Crystal  Symmetry  Case  Method  Remark  Result
Sn6CGe5  No. 1  P(Ge) center (site 5 of 5), 1 in 10  HSE06  -  substitutional energy 0.04 eV
HfZrTi4N6  No. 156  Va(Zr)⁰ center, 48-atom cell, from the pure elements  r²SCAN+SOC  doubtful: it includes the strain energy of another functional's geometry  ΔE_f 2.45 eV
MoPd2Ge3  No. 26  -  HSE06  -  calculated energy gap 0.00 eV
Ba2Au4In3Sb  P-4m2  neutral Au vacancy (site 1 of 3), 30-atom cell  r²SCAN+SOC  -  D(E) averaged from about 0.4 eV below to about 0.4 eV above E_F 0.474 states/eV per atom